Compound	Space group	Case	Method	Remark	E − E(most stable terrace site) [eV]
cubic Cu (copper)	Fm-3m	atomic boron adsorbed on the (111) surface, unreconstructed, with the B step (close-packed, with a triangular microfacet), on the vicinal (332) surface with terraces 11.7 Å wide, one B per 7.6 Å of step, with B in the terrace's middle, in an hcp hollow, bonded to 3 Cu of the terrace	GGA-PBEsol	not checked against measurements	0.03